Computed values

Formula & Case & Theory & Remark & Passivation reaction energy (negative if exothermic) exchanging atoms with trigonal Se and N2 molecules (Fermi level at mid-gap of Al0.25Ga0.75N) [eV] \\
\hline
Se_N substitutional at an N dangling-bond site with two Ga and one Al neighbour, near a Si3N4/polar-face Al0.25Ga0.75N interface & 1.1 Å deep in Al0.25Ga0.75N, interface 2, N-face (000-1) Al0.25Ga0.75N/Si3N4 & HSE06 hybrid DFT & one site in one model; includes a wider rearrangement of the stack; not checked against measurements & -2.66 \\